formula & space group & system & method & remark & result \\
\hline
sapphire (Al$_{2}$O$_{3}$) & - & Al$_\text{i}$ center, overall spin moment 1 μB when the defect charge is 0, 0 μB when it is -1, metastable arrangement when it is 0 & HISS & such values missed their lab check & free-to-bound emission linewidth at 0 K (hole capture in charge state -1) 0.67 eV \\
a-Al$_{2}$O$_{3}$ on a-InGaZn$_{4}$O$_{7}$ & - & O atom (bonded to 1 Ga at 1.82 Å, 1 Zn at 1.87 Å and 1 In at 2.11 Å; 3.9 Å from the defect's centre; 4.3 Å into the amorphous InGaZn4O7 from the interface) at C on O's site with added H (charge -1; 1.6 Å into the amorphous InGaZn4O7 from the interface) in a stack & PBEsol ΔSCF on HSE06 geometries & atoms' shifts narrowly missed their lab check; one small model of the interface & O 1s core-level shift with respect to the mean binding energy in the interior of a-InGaZn$_{4}$O$_{7}$ without the defect -0.43 eV; initial-state component of the O 1s binding-energy shift, referenced to the average peak position inside the pristine a-InGaZn$_{4}$O$_{7}$ -0.78 eV; core-hole relaxation contribution to the O 1s chemical shift vs. the defect-free a-InGaZn$_{4}$O$_{7}$ interior average 0.35 eV \\
alpha-quartz SiO$_{2}$ & - & Li$_\text{i}$–Ga$_\text{Si}$ complex, charge-state-specific ground-state geometry & HSE06 & the supercell may bias an open shell's anisotropy; not checked against measurements & formation energy shift per percent of tensile biaxial (001) strain, q = +1, at E$_{F}$ = E$_{V}$ -62 meV/%; minimum ∂E$_{form}$/∂ε over orientations, uniaxial tension along [100] with lateral relaxation, charge state +1, Fermi level at E$_{v}$ -44 meV/%; formation energy change per unit tensile strain under [100] uniaxial stress, highest value over orientations, q = +1, E$_{F}$ at the valence band maximum -9 meV/% \\
HfSiO4 & I41/amd & Bi on Hf's site, net spin 1 μB at charge 0 and 0 μB at charge -1 & DD-r2SCAN & such values missed their lab check & Franck–Condon shift d$_{FC}$ in charge state 0, from the geometry of charge state -1 0.97 eV; HR factor, q = 0, starting at the q = -1 geometry 16; effective vibrational energy ħΩ of the charge 0 state along the 0/-1 configuration coordinate 51 meV; Franck–Condon shift d$_{FC}$ in charge state -1, from the geometry of charge state 0 1.06 eV; HR factor, q = -1, starting at the q = 0 geometry 18; effective vibrational energy ħΩ of the charge -1 state along the 0/-1 configuration coordinate 51 meV \\